Calculated properties

formula	space group	case	theory	remark	result
glassy InGaZnO<sub>4</sub>	-	O atom (bonded to 1 In and 2 Zn; 3.70 Å from the defect) at an O vacancy holding one H (charge -1; as H on metal; the missing O was bonded to 2 In, 1 Ga and 1 Zn; nearest metals In at 1.8 Å, Zn at 1.9 Å, Ga at 2.3 Å, In at 2.6 Å and Zn at 3.0 Å)	r2SCAN	not checked against measurements; a learned potential made the glass; it may ionize in a larger cell; metals trap two of the electrons, and in HSE06 such forms are almost never as stable as charge +1; without the cell's charged background, about 0.2 eV higher per unit of positive charge; with the core hole its sign may differ	O 1s binding energy shift without final-state effects, relative to the O average in the defect-free film -0.61 eV; initial-state contribution to the O 1s binding energy shift, referenced to the same atom with no defect present 0.05 eV
c-Si	-	N–S complex (N<sub>i</sub>–S<sub>Si</sub>), charge 0, Cs symmetry, local vibrational mode: the 3rd highest of 3	r2SCAN	a nearby empty level may soften the modes too much; may depend on the cell's size and k-points	isotopic shift in harmonic frequency on replacing the defect's ¹⁴N with ¹⁵N -2.4 cm^-1; Δω<sub>harm</sub> (²⁸Si→³⁰Si, one Si at 1.77 Å from defect N) -10.7 cm^-1
SiO<sub>2</sub>-covered Si<sub>3</sub>N<sub>4</sub>	-	N atom (bonded to 3 Si at 1.75 to 1.90 Å; 3.2 Å from the defect's centre; 3.1 Å into the amorphous Si3N4 from the interface) at an O vacancy (charge 0; 0.3 Å into the amorphous Si3N4 from the interface) in a stack	HSE06 ΔSCF	atoms' shifts narrowly missed their lab check; one small model of the interface	N 1s core-level shift (CLS) referenced to the same atom in the defect-free cell -0.01 eV
wurtzite GaN	P63mc	Ca on Ga's site next to Mn on Ga's site, net spin 4 μB at charge -1 and 5 μB at charge -2	r2SCAN	the pair isn't bound at some charges; from an extrapolated curve; such barriers missed their lab check, and real ones can be far lower	height of the crossing point above the initial-state minimum in the configuration coordinate diagram, hole capture at q = -2 1.41 eV
AlEt3 adsorbed on Si0.5Ge0.5(100)-(2×1), with one Cl on each dimer atom	-	molecularly adsorbed at 0.82 per nm²	r2SCAN+rVV10	one random arrangement of the alloy; at best metastable, as a reacted form is lower in r2SCAN+rVV10	slab deformation energy 0.03 eV; ΔE<sub>def</sub> of the adsorbate 0.07 eV; interaction term of the adsorption energy, with adsorbate and surface in their deformed geometries -0.70 eV; change in nonlocal dispersion energy on adsorption -0.40 eV
gas-phase dissociation Te(OH)(OtBu) → Te(OH) + OtBu	-	-	B2GP-PLYP-D3(BJ)//ωB97X-D3(BJ)	not checked against measurements	bond cleavage energy at 0 K 2.51 eV
monoclinic HfO<sub>2</sub>	P2<sub>1</sub>/c	Ta–S complex (Ta<sub>Hf</sub>–S<sub>O</sub>), charge 0, spin 1/2, on the O site with 3 Hf at a mean 2.08 Å, about C1 symmetry, nucleus: O with 1 Ta at 2.11 Å and 3 Hf at 2.14 to 2.25 Å, 2.11 Å from the atom with the most spin	r2SCAN on HSE06 geometries	in a test radical the isotropic part was over 25% off the all-electron value	¹⁷O isotropic hyperfine coupling constant -5.55 MHz; A<sub>dip</sub>(¹⁷O) (A∥ = A<sub>iso</sub> + 2A_dip) -6.51 MHz
Ta on the Al site at the Σ3 (111)[1-10] symmetric tilt grain boundary of CsCl-type RuAl	-	1.62 solute atoms/nm²	RPBE	not checked against measurements; the solute's site lies off the boundary plane	segregation energy at the most favorable site relative to the corresponding bulk RuAl site, negative if segregating 0.55 eV